Computed values

compound & space group & case & measured & functional & remark & energy of formation [eV/atom] \\
\hline
Zn5S2SeTe2 & I-4m2, tetragonal & - & - & DFT-HSE06 & - & -0.77 \\
Nb3VO8 & Pm & - & - & DFT-r2SCAN & - & -2.68 \\
Fe13In2Ga & Amm2 & - & - & DFT-r2SCAN & - & 0.05 \\
Ti4TaNb3Te4 & I4mm & - & - & MACE-MPA-0 (machine-learned potential) & doubtful: it includes the strain energy of another functional's geometry & -0.45 \\
CsSmS2 & P63/mmc, hexagonal & - & - & DFT-r2SCAN & - & -1.98 \\
Mn5Al8 & R3m, rhombohedral & - & formation enthalpy -40.8 kcal/mol (298 K) & PET-OMat-S (machine-learned potential) & - & -0.21 \\
NbWS3Se & P21/m & sheet, 1 layer & - & rVV10 & - & -0.84 \\
MgCuP & F-43m, cubic & - & - & DFT-HSE06 & - & -0.49 \\
Ni4GeSi3 & Cmc21, orthorhombic & - & - & DFT-PBEsol & - & -0.52 \\
Ga3Bi2SbSe6Te3 & P31m, trigonal & - & - & rev-vdW-DF2 & - & -0.28 \\
Ca2Ag & P-62m, hexagonal & - & - & DFT (LDA) & doubtful: it includes the strain energy of another functional's geometry & -0.21 \\
CsNa2TaS4 & I-42m, tetragonal & - & - & DFT-PBEsol & - & -1.19 \\
RbKS & Pnma, orthorhombic & - & - & r2SCAN+D4+SOC & doubtful: it includes the strain energy of another functional's geometry & -1.28 \\
Hf3TiIn & Cmcm, orthorhombic & - & - & r2SCAN+rVV10 & doubtful: it includes the strain energy of another functional's geometry & -0.10 \\
Sc5RhAu4 & P4/mmm, tetragonal & - & - & DFT-HSE06 & doubtful: it includes the strain energy of another functional's geometry & -0.91 \\
Pt2NiTe6 & P-31m, trigonal & - & - & SevenNet-0 (machine-learned potential) & - & -0.39 \\
Hf3Ti4N7 & I4mm, tetragonal & - & - & DFT-PBEsol & - & -1.87 \\
In2Al3GaAs4Sb2 & P1, triclinic & - & - & DFT-PBEsol & doubtful: it relaxed to a cell whose proportions differ from the given one's by over 8% & -0.24 \\
Cd4Sn2SeS7 & Pm, monoclinic & - & - & optPBE-vdW & doubtful: it includes the strain energy of another functional's geometry & -0.59 \\
VNiPtSi3 & I212121, orthorhombic & - & - & DFT-PBEsol & - & -0.41 \\
magnesium zirconate & R-3, rhombohedral & - & - & DFT-PBEsol & - & -3.15 \\
ZrNbMn4 & P-3m1 & - & - & DFT-r2SCAN & doubtful: the cells may be in different spin or electronic states, so their differences needn't come from the stated change & -0.08 \\
Hf3Au5 & P4/mmm, tetragonal & - & - & r2SCAN-L & doubtful: it includes the strain energy of another functional's geometry & -0.48 \\
CoNi2Si3 & P21/m, monoclinic & - & - & BEEF-vdW & - & -0.44 \\